## manganese oxide MnO in No. 36
PBEsol+SOC results
net spin moment: 0.00 μB per atom

## Hf₂PtS₃Se₃ in No. 156
rVV10 results
bulk modulus: 42 GPa

## graphite (C) in No. 194
r2SCAN+rVV10 results
lowest optical phonon frequency at Γ (imaginary shown as negative): 47.01 cm^-1

## TaNi5 in Cmmm
r2SCAN results
theoretical density: 11.43 g/cm³
average nearest-neighbor distance: 2.493 angstrom
unit-cell parameter a: 3.596 angstrom
cell parameter along the b axis: 10.61 angstrom
lattice parameter c: 3.615 angstrom
mean Ta-site bond distance (CN = 12): 2.545 angstrom